{"formula": "Nb2S2SeTe", "case": "two-dimensional crystal", "xc": "DFT-r2SCAN", "average nearest-neighbor distance ⟨dNN⟩ [Å]": 2.544, "thickness t measured between outermost atomic centres [Å]": 3.456, "unit-cell edge length a [Å]": 3.469, "cell parameter along the b axis [Å]": 6.023, "average Nb-site bond length (6 nearest neighbors) [Å]": 2.596}
{"formula": "ruthenium zirconium nitride (RuZr5N5)", "sg": "C2/m", "case": "+3% [100] uniaxial strain, lateral dimensions fixed", "xc": "DFT-PBEsol", "average DOS within approximately ±0.4 eV of the Fermi level [states/eV per atom]": 0.562, "tension-positive uniaxial stress [GPa]": 9.733}
{"formula": "Cs2AgGeBr5Cl", "sg": "I4mm", "xc": "DFT-HSE06", "calculated Eg [eV]": 0.0}
{"formula": "ScHI2", "sg": "R3m", "case": "shear strain of +3% between the [1-100] and [0001] directions", "xc": "mBJ", "remark": "doubtful", "conduction-band effective mass [m_0]": 1.41}
{"formula": "Cu-Al compound CuAl8", "sg": "I4/mmm", "case": "+1% biaxial strain parallel to (001)", "xc": "mTASK", "average DOS within approximately ±0.2 eV of the Fermi level [states/eV per atom]": 0.278}
{"formula": "Pu-Ce-Co compound Pu4CeCo3", "sg": "I4/mcm", "xc": "PBEsol+SOC", "calculated Eg [eV]": 0.0}
{"formula": "hcp argon", "sg": "P63/mmc", "xc": "LDA (VWN)", "conduction-band effective mass [m_0]": 0.60, "experiment": "Ar (solid, Fm-3m): electron mass 0.5 m_e (from Wannier series of Xe impurity, impurity exciton spectra)"}
{"formula": "Pd-Ni compound PdNi3", "sg": "I4/mmm", "xc": "EAM (force field)", "atomic volume [Å^3/atom]": 12}
{"formula": "C7H6P2", "sg": "P21", "xc": "r2SCAN+D3(BJ)", "remark": "doubtful", "hole eff. mass (directional harmonic avg.) [m_0]": 2.970}
{"formula": "scandium aluminum nitride (ScAlN2)", "sg": "C2/m", "xc": "DFT-PBEsol", "conduction-band effective mass [m_0]": 0.34}
{"formula": "Zr-Fe-Pt compound ZrFePt4", "sg": "F-43m", "xc": "DFT-r2SCAN", "density [g/cm^3]": 15.31, "average nearest-neighbor distance ⟨dNN⟩ [Å]": 2.754, "unit-cell edge length a [Å]": 7.383, "average Pt-site bond length (6 nearest neighbors) [Å]": 2.610}
{"formula": "Co-Ga-Sn compound Co2Ga2Sn", "sg": "P-3m1", "xc": "SG4", "calculated Eg [eV]": 0.0}
{"formula": "Na2LiNiH6", "sg": "Fm-3m", "case": "at 9 GPa", "xc": "DFT-PBEsol", "average DOS within approximately ±0.2 eV of the Fermi level [states/eV per atom]": 0.256}
{"formula": "Sr3NiNb2O9 (strontium nickel niobate)", "sg": "P-3m1", "xc": "DFT-r2SCAN", "remark": "doubtful", "hole eff. mass (directional harmonic avg.) [m_0]": 1.027}
{"formula": "CoRuP2", "sg": "P21/m", "case": "-0.5% uniaxial strain along [010]", "xc": "DFT-r2SCAN", "longest Co bond length in the first coordination shell [Å]": 2.903, "mean transverse strain ε_trans [%]": 0.132}
{"formula": "Sr3GeH2", "sg": "Cmcm", "xc": "DFT-r2SCAN", "atomic volume [Å^3/atom]": 25}
{"formula": "Ga5AlP2As4", "sg": "Pmm2", "xc": "HSE06@PBE", "calculated Eg [eV]": 1.9}
{"formula": "Nb5Mo", "sg": "P-3m1", "xc": "WC", "remark": "without LO-TO splitting", "maximum zone-center phonon frequency (no LO-TO splitting) [cm^-1]": 237}
{"formula": "YTaN2O", "sg": "P4mm", "xc": "DFT (LDA)", "remark": "doubtful: it relaxed to a cell whose proportions differ from the given one's by over 8%; without LO-TO splitting", "maximum zone-center phonon frequency (no LO-TO splitting) [cm^-1]": 708}
{"formula": "Nb-Ta-Co compound Nb3TaCo4", "sg": "P4/mmm", "xc": "r2SCAN+SOC", "calculated Eg [eV]": 0.0}
{"formula": "C6H6In2Br2Se4", "sg": "P-1", "case": "pressure: 1 GPa", "xc": "r2SCAN+D3(BJ)", "remark": "doubtful", "hole eff. mass (directional harmonic avg.) [m_0]": 2.848}
{"formula": "Ti-Ta-Nb compound TiTa2Nb6", "sg": "P-31m", "case": "constrained to the TiTa2Mo6 lattice", "xc": "mBEEF", "average DOS within approximately ±0.2 eV of the Fermi level [states/eV per atom]": 1.223}
{"formula": "Sr2MgSO6", "sg": "Fm-3m", "xc": "DFT-PBEsol", "lowest Γ-point phonon frequency excluding acoustic modes (imaginary reported as negative) [cm^-1]": 137.9, "average ε∞": 3.792, "directionally averaged long-wavelength refractive index": 1.947, "Δn (ne − no)": 0.000}
{"formula": "La-Zn-Al compound La4Zn2Al", "sg": "R-3m", "xc": "DFT-r2SCAN", "atomic volume [Å^3/atom]": 29}
{"formula": "Fe-Pt-Co-Pd compound Fe8Pt6CoPd", "sg": "P-1", "case": "pressure: 20 GPa", "xc": "DFT-HSE06", "calculated Eg [eV]": 0.0}
{"formula": "LaGaTeSe", "sg": "Pm", "xc": "PET-MAD-S 1.6 (machine-learned potential)", "remark": "without LO-TO splitting", "maximum zone-center phonon frequency (no LO-TO splitting) [cm^-1]": 200}
{"formula": "Pb2SSe", "sg": "P4/mmm", "xc": "revTPSS", "remark": "doubtful: it includes the strain energy of another functional's geometry", "formation enthalpy [eV per atom]": -0.5}
{"formula": "Mg4ZnSeTe4", "sg": "Cm", "xc": "DFT (LDA)", "remark": "doubtful", "hole eff. mass (directional harmonic avg.) [m_0]": 0.383}
{"formula": "Lu3As2Se", "sg": "P-3m1", "xc": "WC", "average DOS within approximately ±0.2 eV of the Fermi level [states/eV per atom]": 0.239}
{"formula": "Pd-Fe-Co-Ni compound PdFe4Co4Ni", "sg": "P4mm", "xc": "SevenNet-l3i5 (machine-learned potential)", "arithmetic mean of the Voigt and Reuss shear moduli [GPa]": 58.94, "VRH Young's modulus [GPa]": 161.2, "C11 [GPa]": 230.0, "C12 [GPa]": 176.5, "C13 [GPa]": 193.4, "C33 [GPa]": 252.7}
{"formula": "Ba-Bi compound BaBi", "sg": "P-6m2", "xc": "AK13", "calculated Eg [eV]": 0.6}
{"formula": "GdCuSTe", "sg": "R-3m", "case": "-1% uniaxial strain along [0001]", "xc": "DFT-PBEsol", "net magnetic moment μ [Bohr magnetons per atom]": 1.8}